First-principles data

Q: What does r2SCAN give for a Ga atom (bonded to 4 O; 2.99 Å from the defect) at interstitial H (charge +1; as a hydroxyl; nearest metals Ga at 2.5 Å, Zn at 2.5 Å, Zn at 2.7 Å, Ga at 2.8 Å and Ga at 3.0 Å) in InGaZnO4 with an amorphous structure (remark: such values missed their lab check; a learned potential made the glass; includes a lasting rearrangement of the glass)?
A: The NQCC C_Q for Ga-71 is 18.0 MHz and the asymmetry parameter of the nuclear quadrupole interaction is 0.47.